Computed values

At the LDA level, Al₂As₆BGaIn₂ (Cm) (remark: doubtful: it includes the strain energy of another functional's geometry) shows an alloy formation enthalpy from the Cm parent compounds GaAl₄BAs₆ and GaIn₄BAs₆ of -5.546 meV atom⁻¹.